First-principles data

We ran r²SCAN on Cs2Rb3LiF6 (space group C2, monoclinic) (remark: doubtful) and found that its hole mass (harmonic mean over directions) is 3.748 m_e. When Al7P4As3 (space group R3) is calculated with r²SCAN, the hole mass (harmonic mean over directions) is 0.327 m_e and the highest zone-centre vibration of the computed cell is 429.9 cm⁻¹. We ran rMS-RPBEl on ZnIn2HfO6 (space group R3) and found that its hole mass (harmonic mean over directions) is 1.531 m_e. When KNaLiVTe4 (space group I-4, tetragonal) is calculated with r²SCAN, the hole mass (harmonic mean over directions) is 0.862 m_e. When MgCd5HfO8 (space group Immm) is calculated with PBEsol, the hole mass (harmonic mean over directions) is 0.806 m_e, the shear modulus (Hill average) is 46.33 GPa, the Young's modulus (Hill average) is 123.8 GPa, the highest zone-centre vibration of the computed cell is 590.9 cm⁻¹, the energy of mixing from Mg6HfO8 and Cd6HfO8 in the Fm-3m structure is 21.64 meV/atom and the Poisson's ratio (Hill average) is 0.336. When Mg3HgS2Se2 (space group Pmm2, orthorhombic) is calculated with r2SCAN+D4 (remark: doubtful), the hole mass (harmonic mean over directions) is 0.796 m_e. We ran PBEsol on NaLiCd2I6 (space group Cm) (remark: doubtful) and found that its hole mass (harmonic mean over directions) is 0.632 m_e. We ran r²SCAN on KBiSTe (space group R3m, rhombohedral) (remark: doubtful) and found that its hole mass (harmonic mean over directions) is 2.178 m_e. When MnNbVO6 (space group P1, triclinic) is calculated with PBEsol (remark: doubtful), the hole mass (harmonic mean over directions) is 3.794 m_e. When Au2MgSiSe2Te2 (space group C2, monoclinic) is calculated with PBEsol+D3, the hole mass (harmonic mean over directions) is 0.598 m_e. When Ca4ZnCdAs4 (space group Cm) is calculated with PBEsol, the hole mass (harmonic mean over directions) is 0.253 m_e, the shear modulus (Hill average) is 29.71 GPa, the Young's modulus (Hill average) is 74.06 GPa, the highest zone-centre vibration of the computed cell is 250.8 cm⁻¹, the energy of mixing from Ca2CdAs2 and Ca2ZnAs2 in the Cmc21 structure is 4.148 meV/atom and the Poisson's ratio (Hill average) is 0.246. We ran HSE06 on K2Na2ThS4 (space group C2/m) (remark: doubtful) and found that its hole mass (harmonic mean over directions) is 3.140 m_e. When Ca2LaTaO6 (space group R-3) is calculated with r²SCAN, the hole mass (harmonic mean over directions) is 2.873 m_e. We ran LDA on Zn3Cd3SeTe5 (space group P3m1, trigonal) (remark: doubtful: the gap is so narrow that the bands may be inverted) and found that its hole mass (harmonic mean over directions) is 0.154 m_e. We ran r²SCAN on NaLi2Bi (space group R3m) (remark: doubtful) and found that its hole mass (harmonic mean over directions) is 0.202 m_e. When K2BiIO6 (space group Fm-3m, cubic) is calculated with LDA (remark: doubtful), the hole mass (harmonic mean over directions) is 0.651 m_e. We ran r2SCAN+D3(BJ)-ATM on Ba4SSe3 (space group Pmmm) and found that its hole mass (harmonic mean over directions) is 0.548 m_e. We ran TASK on Mg2AgAlTe4 (space group I-42m, tetragonal) and found that its hole mass (harmonic mean over directions) is 0.710 m_e. We ran EV93 on MgCdZnTeO6 (space group R3, rhombohedral) and found that its hole mass (harmonic mean over directions) is 2.597 m_e. We ran r²SCAN on KZnHgGaSe4 (space group I-4, tetragonal) (remark: doubtful) and found that its hole mass (harmonic mean over directions) is 0.467 m_e. We ran r²SCAN on In2AlGa3P6 (space group P1) and found that its hole mass (harmonic mean over directions) is 0.240 m_e, its highest zone-centre vibration of the computed cell is 435.8 cm⁻¹ and its energy of mixing from InAl2P3 and InGa2P3 in the Cc structure is 1.263 meV/atom. When SrCdWMoO8 (space group I-4, tetragonal) is calculated with PBEsol (remark: doubtful), the hole mass (harmonic mean over directions) is 2.353 m_e. When MgPb4Se5 (space group Immm, orthorhombic) is calculated with r²SCAN, the hole mass (harmonic mean over directions) is 0.252 m_e, the shear modulus (Hill average) is 27.57 GPa, the Young's modulus (Hill average) is 70.35 GPa, the highest zone-centre vibration of the computed cell is 210.8 cm⁻¹, the Poisson's ratio (Hill average) is 0.276 and the longitudinal speed of sound in a polycrystal is 3.457 km/s. When NaK3Br4 (space group Cmmm, orthorhombic) is calculated with AM05, the hole mass (harmonic mean over directions) is 1.286 m_e.